Computed values

HSE predicts that monoclinic Lu<sub>2</sub>O<sub>6</sub>Se [C2/c] has a calculated band gap of 5.18 eV.
HSE gives cubic Cs<sub>2</sub>LaNpO<sub>6</sub> [Fm-3m] a calculated band gap of 2.95 eV.
r²SCAN gives tetragonal Mo<sub>2</sub>NaO<sub>8</sub>Y [P422] a bulk modulus B<sub>0</sub> of 85 GPa.
r²SCAN predicts that vacancy-ordered double perovskite Br<sub>6</sub>Cs<sub>2</sub>Pt has a mass per unit volume of 4.95 g/cm^3, a signed distance to the hull of all other phases (positive above) of -148 meV atom⁻¹ and a cohesive energy E<sub>c</sub> of 2.91 eV atom⁻¹.